First-principles data

compound & case & theory & remark & result \\
\hline
(111) surface of germanium with one H atop every top-layer Ge atom & etch step (*Ge)GeI3 → *GeI + GeI2(g) (GeI2 leaving; once the site has reacted with 2 HI), 1.25 nm² surface cell & transition-state theory on HSE06-D3(BJ)//r²SCAN+rVV10 & r2SCAN+rVV10 missed its lab check on barriers; the products lie above the transition state; the saddle may be that of another motion & log10[k(25 °C)/s⁻¹] for crossing the barrier 1.8; log10[k(250 °C)/s⁻¹] for crossing the barrier 6.6; log10[k(600 °C)/s⁻¹] for crossing the barrier 9.1 \\
α-cristobalite SiO2(101) with 4.9 single silanols per nm² & reaction La-O-H* + LaCp3 → La-O-La(C5H5)2* + CpH (next cycle's ligand exchange; following O-H* + LaCp3 → O-La(C5H5)2* + CpH and then O-La(C5H5)2* + H2O → O-La(C5H5)(OH)* + CpH and then O-La(C5H5)(OH)* + H2O → O-La(OH)2* + CpH; the grafted La is bonded to two O and two OH of the surface), 1.63 nm² cell & transition-state theory on rev-vdW-DF2//r²SCAN+rVV10 & r2SCAN+rVV10 missed its lab check on barriers; a higher saddle may lie on the way; the reference surface relaxed to a lower form; the starting fragment isn't quite the equation's & log10 of the rate constant (s⁻¹) for reaction from the adsorbed state at 100 °C 3.7; log10 of the rate constant (s⁻¹) for reaction from the adsorbed state at 200 °C 5.7; log10 of the rate constant (s⁻¹) for reaction from the adsorbed state at 300 °C 6.9; log10 of the rate constant (s⁻¹) for reaction from the adsorbed state at 400 °C 7.9 \\